First-principles data

KGaSiS<sub>4</sub> [I-4, no. 82] by DFT (LDA) -> cell volume per atom 23.2 Å³ per atom
ordered Mg<sub>0.5</sub>Cd<sub>0.5</sub>GeP<sub>1.5</sub>As<sub>0.5</sub> [P1, no. 1] by DFT-HSE06 -> highest phonon frequency at q = 0 for the cell used in the calculation 385.9 cm^-1, ΔE<sub>mix</sub> vs. C2 Cd<sub>2</sub>Ge<sub>2</sub>P<sub>3</sub>As and C2 Mg<sub>2</sub>Ge<sub>2</sub>P<sub>3</sub>As -1.971 meV atom⁻¹